First-principles data

| crystal | system | theory | remark | ¹¹⁵In quadrupolar coupling constant C_Q [MHz] | EFG asymmetry parameter η |
|---|---|---|---|---|---|
| low-density amorphous InGaZnO₄ (5.24 g/cm³) | In atom (bonded to 5 O and 1 H; to 6 O without the defect; 2.19 Å from the defect) at an O vacancy holding two H (charge +2; as one H on metal and a hydroxyl; the missing O was bonded to 2 In and 2 Zn; nearest metals In at 2.0 Å, In at 2.2 Å, Zn at 2.2 Å, Zn at 2.3 Å and Ga at 3.4 Å) | DFT (r2SCAN) | such values missed their lab check, which had only other elements; a learned potential made the glass; the sign means little, as η is near 1 | 258 | 0.91 |